DFT results

Crystal	Case	Functional	Remark	BDE(0 K) [eV]
removal of one chlorine atom from an isolated CoHCl2 molecule to leave CoHCl	-	B2GP-PLYP-D3(BJ)//ωB97X-D3(BJ)	not checked against measurements; spin-contaminated	2.36
the gas-phase dissociation GeBr2I2 → GeBr2I + I	-	ωB97M-V//ωB97X-D3(BJ)	not checked against measurements	2.27
gas-phase dissociation AlMe2F → AlMeF + CH3	-	PBE0-D3(BJ)//ωB97X-D3(BJ)	not checked against measurements	3.41
removal of one chlorine atom from an isolated LaCl3(AsH3) molecule to leave LaCl2(AsH3)	-	r²SCAN-D4//ωB97X-D3(BJ)	not checked against measurements	5.41
gas-phase dissociation i-C3F7I → i-C3F7 + I	parent molecule: heptafluoro-2-iodopropane	B2GP-PLYP-D3(BJ)//ωB97X-D3(BJ)	not checked against measurements	2.07
gas-phase dissociation AlMe2(OCH2CF3) → AlMe(OCH2CF3) + CH3	-	B2GP-PLYP-D3(BJ)//ωB97X-D3(BJ)	not checked against measurements	3.48
gas-phase dissociation GeMe3(acac) → GeMe3 + acac	acac: acetylacetonato	B2GP-PLYP-D3(BJ)//ωB97X-D3(BJ)	not checked against measurements	3.49
the gas-phase dissociation Ta(O)H(OiPr)2 → TaH(OiPr)2 + O	-	PBE0-D3(BJ)//ωB97X-D3(BJ)	not checked against measurements; a ground state's spin is unsure	8.23